Q: What does BEEF-vdW on rescaled rev-vdW-DF2 geometries give for a layer of atomic O on the Pt(111) surface (4.2 oxygen atoms per square nanometer) (remark: the same calculation in rev-vdW-DF2 missed its lab check on pure metals)?
A: The mean adsorption energy per O atom, O taken from gaseous H2O minus H2, negative if exothermic is 1.38 eV.

Q: What does BEEF-vdW on rescaled rev-vdW-DF2 geometries give for a layer of atomic O on the N-terminated ε-TaN(10-11) surface (9.5 oxygen atoms per square nanometer) (remark: the same calculation in rev-vdW-DF2 missed its lab check on pure metals; the layer reconstructs the surface, and other reconstructions may be lower; metastable, as a structure with a displaced host atom lies lower)?
A: The mean adsorption energy per O atom, O taken from gaseous H2O minus H2, negative if exothermic is -1.32 eV.

Q: What does r2SCAN+rVV10 on rescaled rev-vdW-DF2 geometries give for an atomic O overlayer on stepped Ru(10-15) (14.8 oxygen atoms per square nanometer) (remark: the same calculation in rev-vdW-DF2 missed its lab check on pure metals)?
A: The mean adsorption energy per O atom, O taken from gaseous H2O minus H2, negative if exothermic is 0.07 eV.

Q: What does r2SCAN+rVV10 on rescaled rev-vdW-DF2 geometries give for a layer of atomic O on the Ir(111) surface (15.5 oxygen atoms per square nanometer) (remark: the same calculation in rev-vdW-DF2 missed its lab check on pure metals; metastable, as a structure with a displaced host atom lies lower)?
A: The mean adsorption energy per O atom, O taken from gaseous H2O minus H2, negative if exothermic is 1.31 eV.